Calculated properties

Task: estimate the r2SCAN result for aluminum replacing titanium neighboring magnesium replacing titanium (AlTi–MgTi) in tetragonal SrTiO3 (charge -1, atom: Al with 6 O at 1.80 to 1.95 Å, part of the defect).
Answer: Bader charge of Al (ground state) 2.50 e